When aqueous-phase [Cd(C2H4NO2)2(H2O)2] (distorted octahedral, singlet, ligand bound by 2 amine N and 2 carboxyl O; ligand, in any protonation state: glycinate) is calculated with ωB97M-V/SMD//B3LYP-D4 with no outer waters, the intrinsic atomic orbital partial charge on cadmium is 1.54 e, the mean intrinsic atomic orbital charge per glycinate ligand is -0.81 e, the mean IAO fragment charge per aquo ligand is 0.05 e and the max q_IAO(H) is 0.426 e.
We ran ωB97M-V/SMD//B3LYP-D4 with no outer waters on [Cd(C2H3N3)2(H2O)4]²⁺ dissolved in water (octahedral, singlet, ligand bound by 2 ring N, protonated at ring N ×2; ligand, in any protonation state: 1,2,4-triazole) and found that its intrinsic atomic orbital partial charge on cadmium is 1.57 e, its mean intrinsic atomic orbital charge per 1,2,4-triazole ligand is 0.13 e, its mean IAO fragment charge per aquo ligand is 0.04 e and its max q_IAO(H) is 0.430 e.